Calculated properties

At the ωB97X-D3(BJ) level, the reactant complex of the gas-phase ligand exchange IrH2F4 + AlH3 → IrH3F3 + AlH2F (doublet) shows an Ir–F distance (bond broken in the reaction) of 2.07 Å, a Mayer bond order of the reaction's scissile Ir–F bond of 0.36, an Al–H distance (bond broken in the reaction) of 1.57 Å, a Mayer bond order of the reaction's scissile Al–H bond of 0.96, a separation of the iridium and hydrogen atoms between which the reaction forms a bond of 3.82 Å and a Mayer bond order (MBO) of the Ir–H bond created during the reaction of 0.00.
According to ωB97X-D3(BJ), the protolytic elimination of HF from IrH3F3 + H2 to form IrH4F2 in the gas phase (remark: a species has a lower, rearranged form; a species is a high-lying quartet, not what would really form) has a reacting Ir-F bond length in reactant 1 of 1.91 Å, an Ir–F Mayer bond order in the first reactant (reacting bond) of 0.81 and a net charge on the Ir atom in reactant 1 by Hirshfeld partitioning of 0.54 e.